Compound & Symmetry & Case & Theory & Remark & Result \\
\hline
hafnium mononitride (HfN) & Fm$\bar{3}$m, #225 & C trapped at a vacancy of N, C at a site neighboring 6 Hf & r2SCAN & not checked against measurements & binding energy of interstitial carbon to the vacancy excluding ZPE (positive for attraction) 6.27 eV; interstitial C–vacancy binding energy including zero-point energy (positive = attractive) 6.27 eV \\
CH$_{3}$CH* → CH$_{3}$* + CH* on Al-terminated NiAl(100) & - & - & harmonic transition-state theory on RPBE//rev-vdW-DF2 & - & log10 of the rate constant of the forward reaction in s⁻¹ at 200 °C -7.0; log10 of the rate constant of the forward reaction in s⁻¹ at 300 °C -3.4; log10 of the rate constant of the forward reaction in s⁻¹ at 400 °C -0.9; common logarithm of the rate constant of the back reaction in s⁻¹ per site, at 300 °C and unit coverages -9.0 \\
amorphous Ga-Zn oxide (Ga:Zn = 5:1) & - & O atom (bonded to 3 Ga; 3.08 Å from the defect) at interstitial H (charge -1; as H on metal; nearest metals Ga at 1.6 Å, Ga at 2.1 Å, Ga at 2.5 Å, Ga at 3.0 Å and Ga at 3.7 Å) & r2SCAN & not checked against measurements; a learned potential made the glass; usually not the lowest form at this charge; includes a lasting rearrangement of the glass; without the cell's charged background, about 0.2 eV higher per unit of positive charge; with the core hole its sign may differ & initial-state O 1s core-level binding energy shift relative to the O average in the defect-free film 0.29 eV; initial-state O 1s core-level shift (CLS) from the same atom's binding energy in the pristine structure -0.11 eV \\
Ge(110):H (1 H per top Ge) & - & etch step (*Ge)(*GeH)GeCl2 → the surface without it + GeCl2(g) (GeCl2 leaving; once the site has reacted with 1 HCl), 1.36 nm² slab model & r²SCAN+rVV10 & not checked against measurements & reaction energy to the adsorbed products, before desorption 0.40 eV \\
indium interstitial in amorphous Ni$_{60}$Nb$_{40}$ & - & relaxation started from the biggest holes in the network, averaged over sites & r2SCAN & not checked against measurements; a learned potential made the glass & dissolution energy relative to bulk In 1.10 eV; transition-state solution energy for the easiest hop, relative to bulk indium 2.56 eV \\
a-In–Ga–Zn–O with cation ratio In:Ga:Zn = 1:3:6 & - & O atom (bonded to 2 In and 2 Zn; 3.58 Å from the defect) at interstitial H (charge -1; as a hydroxyl; nearest metals Ga at 2.3 Å, Zn at 2.3 Å, Zn at 2.6 Å, Zn at 2.7 Å and Zn at 2.8 Å) & LAK on r²SCAN geometries & such values missed their lab check; a learned potential made the glass; metals trap two of the electrons, and in HSE06 such forms are almost never as stable as charge +1 & C_Q (e²qQ/h) of ¹⁷O -2.12 MHz \\
H(ads) on Mo$_{3}$Si(110) (Si termination, Mo precoverage 17.7 nm⁻²) & - & lateral cell area: 1.35 nm² & rev-vdW-DF2 & this method missed its lab check on clean surfaces & formation energy referenced to gas-phase H$_{2}$ -1.02 eV; ΔΔE_ads vs. clean surface (positive = weaker binding) -0.93 eV \\
BPSG oxide with atomic ratios B/Si = 3/14 and P/Si = 2/14 (simulation cell Si$_{28}$B$_{6}$P$_{4}$O$_{75}$) & - & reaction Si-O + CH3OH → Si-OCH3 + H-O of one molecule with one Si-O bond, single site chosen for a low-energy product: bond length 1.64 Å, Si under attack bound to 4 O, departing O bound to 1 P and 1 Si with a bond angle of 137° & PBE0-D3(BJ) on r²SCAN+rVV10 geometries & barely checked against measurements; the glass is a bond-switching model; probably about 0.2 eV too low, to judge by coupled cluster on molecules & energy of the activated complex relative to the free gas and the bare glass 0.80 eV; activation energy E$_{a}$ from the lowest-energy pre-reaction state at the bond 1.34 eV \\
Ta$_{3}$N$_{5}$ glass & - & reaction Ta-N + CH3OH → Ta-OCH3 + H-N of one molecule with one Ta-N bond, bond with min. E$_{TS}$ among those tested & rev-vdW-DF2 on r²SCAN+rVV10 geometries & barely checked against measurements; a learned potential made the glass; probably about 0.2 eV too low, to judge by coupled cluster on molecules; the search is unsure in glasses with a metal; the molecule may have easier ways to react; the attacked bond doesn't fully break; includes the molecule's move from another atom, where it may react more easily & activation energy E$_{a}$ from the lowest-energy pre-reaction state at the bond 0.57 eV \\
a-In–Ga–Zn–O with cation ratio In:Ga:Zn = 2:1:3 & - & O atom (bonded to 1 In and 2 Zn; to 1 In and 3 Zn without the defect; 2.04 Å from the defect) at an O vacancy (charge +2; the missing O was bonded to 2 In and 2 Zn; nearest metals Zn at 2.1 Å, In at 2.3 Å, In at 2.3 Å, Zn at 2.4 Å and Zn at 3.5 Å) & HSE06 on r²SCAN geometries & such values missed their lab check; a learned potential made the glass & C_Q (e²qQ/h) of ¹⁷O 2.30 MHz \\
AlH2(hfac) adsorbed on Al/Cu-terminated θ-CuAl2(101) & - & hfac: hexafluoroacetylacetonate & detailed balance with unit sticking on rev-vdW-DF2 & this method missed its lab check on binding energies & log10 of the desorption rate constant in s⁻¹ at 200 °C -2.0; log10 of the desorption rate constant in s⁻¹ at 300 °C 1.7; log10 of the desorption rate constant in s⁻¹ at 400 °C 4.3 \\
purple gold (AuAl$_{2}$) & Fm$\bar{3}$m, #225 & diffusion of interstitial P, P on the Au sublattice in equilibrium, displaced Au ejected, ambient 1 bar PH$_{3}$ plus 1 bar H$_{2}$, dilute-limit, compound formation neglected & RPBE + harmonic transition-state theory on rescaled r²SCAN geometries and vibrations & not checked against measurements; the lowest interstitial has a host atom off its site, which may take a high barrier to reach; in the undisturbed crystal it would dissolve less, bind to vacancies more strongly and perhaps move faster; reaching this path from the most stable site may cost more & common logarithm of the permeability coefficient in atoms per metre per second at 100 °C -13.3; common logarithm of the permeability coefficient in atoms per metre per second at 400 °C 3.3; common logarithm of the permeability coefficient in atoms per metre per second at 800 °C 11.1 \\